Formula & Space group & Method & Result \\
\hline
Pt2 Sb1 & Cmc2$_{1}$, no. 36 & r2SCAN & net magnetic moment 0.00 μB/atom \\
Cu2 O8 Pt3 & C2/m, no. 12 & r2SCAN & volume 11.3 Å³/atom \\
F6 In1 Tm1 & P$\bar{6}$, no. 174 & r2SCAN & density 6.78 g/cm³; energy above competing phases 37 meV/atom \\
Fe1 O6 Ru1 Sb1 & P4$_{2}$nm, no. 102 & r2SCAN+U & largest atomic moment 4.00 μB; magnetisation 0.00 T; lead of parallel spins over the best other order -60 meV per magnetic atom \\